Calculated properties

DFT (PBEsol) gives wz-GaN:Mg,Si with 8.33% Mg and 8.33% Si as percentages of all cation sites ((0001) film at -2% biaxial strain, one quasi-random Ga40Mg4Si4N48 cell, single domain) (remark: not checked against measurements) a piezoelectric tensor component e33 of 0.54 C m⁻², a piezoelectric tensor component e31 of -0.64 C m⁻², a piezoelectric tensor component e15 of -0.42 C m⁻² and a clamped-film piezoelectric coefficient e31,f of -0.77 C m⁻².